Calculated properties

When InAl₃Se₄ [Pm3̄m] (+1.6% [110] uniaxial strain) is calculated with hybrid DFT (HSE06), the lowest zone-centre optic mode frequency (negative when imaginary) is 31.54 cm-1. When Cs₂P₂SO₅ [Imm2] ((001) biaxial strain, ε_∥ = +2%, ε_⊥ = 0) is calculated with DFT (r2SCAN), the lowest zone-centre optic mode frequency (negative when imaginary) is -50.22 cm-1, the average high-frequency dielectric constant is 2.260 and the static refractive index n(0) averaged over directions is 1.503. We ran DFT (r2SCAN) on Mg₃CaAs₂N₆ [P1] and found that its lowest zone-centre optic mode frequency (negative when imaginary) is 176.8 cm-1, its average high-frequency dielectric constant is 4.513 and its static refractive index n(0) averaged over directions is 2.124. We ran WC on B2 AuMg [Pm-3m] (+1.5% biaxial strain in the (001) plane) and found that its lowest zone-centre optic mode frequency (negative when imaginary) is 207.8 cm-1. When InMgZr₂ [Pmmm] is calculated with hybrid DFT (HSE06), the lowest zone-centre optic mode frequency (negative when imaginary) is 118.0 cm-1. We ran rev-vdW-DF2 on BN [Fmm2] (-2% biaxial strain in the (010) plane) and found that its lowest zone-centre optic mode frequency (negative when imaginary) is 731.1 cm-1. When ZnSn₂PbS₄ [Cm] is calculated with HSEsol, the lowest zone-centre optic mode frequency (negative when imaginary) is 49.34 cm-1. When GaIn₃Se₃S [Cm] (external pressure of 4 GPa) is calculated with PET-MAD-S 1.6+D3(BJ) (machine-learned potential), the lowest zone-centre optic mode frequency (negative when imaginary) is 42.82 cm-1. When Sn₂MnCr₃ [P4mm] is calculated with DFT (PBEsol), the lowest zone-centre optic mode frequency (negative when imaginary) is 99.41 cm-1. When SrZnO2 [R-3m] (-2% biaxial strain in the (10-10) plane) is calculated with r2SCAN+D4, the lowest zone-centre optic mode frequency (negative when imaginary) is 116.5 cm-1, the average high-frequency dielectric constant is 3.224 and the static refractive index n(0) averaged over directions is 1.796. When Sr4GeSe5 [I4] is calculated with DFT (PBEsol), the lowest zone-centre optic mode frequency (negative when imaginary) is 48.36 cm-1, the average high-frequency dielectric constant is 6.598, the static refractive index n(0) averaged over directions is 2.569 and the refractive index difference n_e − n_o is -0.068. When Bi₂Ca [P2₁/m] (constrained to the CaSb₂ lattice) is calculated with MACE-MPA-0 (machine-learned potential), the lowest zone-centre optic mode frequency (negative when imaginary) is 33.21 cm-1. We ran DFT (PBEsol) on YNi3Ag2 [P6/mmm] and found that its lowest zone-centre optic mode frequency (negative when imaginary) is -59.93 cm-1. We ran DFT (r2SCAN) on Pt₂MnHf [I4/mmm] and found that its lowest zone-centre optic mode frequency (negative when imaginary) is 94.74 cm-1. When Ti4Mo3Ir [Pmmm] is calculated with MACE-MPA-0 (machine-learned potential), the lowest zone-centre optic mode frequency (negative when imaginary) is 76.01 cm-1. We ran DFT (r2SCAN) on TiIn₂F₆ [C2/m] (under +3% shear between [001] and [010]) (remark: doubtful: it relaxed to a cell whose proportions differ from the given one's by over 8%) and found that its lowest zone-centre optic mode frequency (negative when imaginary) is 25.16 cm-1, its average high-frequency dielectric constant is 3.612 and its static refractive index n(0) averaged over directions is 1.901. When delafossite InCuO₂ [R3̄m] (+0.75% [112̄0] uniaxial strain) is calculated with DFT (r2SCAN), the lowest zone-centre optic mode frequency (negative when imaginary) is 127.3 cm-1. We ran DFT (PBEsol) on Ga₃InPAs₃ [P3m1] and found that its lowest zone-centre optic mode frequency (negative when imaginary) is 40.22 cm-1. Measurements on unstrained WCaO4 (scheelite, I41/a) find an electronic permittivity of 3.65 (in the basal plane) and a size of the birefringence of 0.017 (at 589 nm). Measurements on unstrained WCaO4 (tetragonal, I41/a) find a refractive index of 1.9263 (at 589 nm, 302 K). We ran DFT (PBEsol) on WCaO₄ [I4₁/a] (+2% [001] uniaxial strain) and found that its lowest zone-centre optic mode frequency (negative when imaginary) is 72.60 cm-1, its average high-frequency dielectric constant is 3.887, its static refractive index n(0) averaged over directions is 1.972 and its refractive index difference n_e − n_o is 0.023. We ran PET-OMAD-S+D3(BJ) (machine-learned potential) on LaCl₂I [R3̄m] and found that its lowest zone-centre optic mode frequency (negative when imaginary) is 55.35 cm-1. We ran DFT (PBEsol) on CuNi₂PdSc₄ [R3̄m] (under +4.5% shear between [0001] and [11̄00]) and found that its lowest zone-centre optic mode frequency (negative when imaginary) is 68.48 cm-1. We ran DFT (r2SCAN) on Ga₃InP₂Sb₂ [P4̄m2] ((001) biaxial strain, ε_∥ = -3%, ε_⊥ = 0) and found that its lowest zone-centre optic mode frequency (negative when imaginary) is 47.56 cm-1. When Zn₂SeTe [P3m1] is calculated with DFT (r2SCAN), the lowest zone-centre optic mode frequency (negative when imaginary) is 28.95 cm-1, the directionally averaged lattice thermal conductivity κ_L at 300 K is 8.788 W/m·K, the κ_L (⊥ c, 300 K) is 9.937 W/m·K and the directionally averaged lattice thermal conductivity at 300 K without isotope scattering is 9.131 W/m·K. When L12 Pd3Sn [Pm-3m] (+3.6% biaxial strain in the (001) plane) is calculated with PET-OMat-S (machine-learned potential), the lowest zone-centre optic mode frequency (negative when imaginary) is 74.43 cm-1.